Computed values

crystal, space group, system, theory, calculated electronic band gap [eV]
C4H9NO4Se, Pc, +0.8% biaxial strain in the (001) plane, HSE06+D3(BJ), 5.1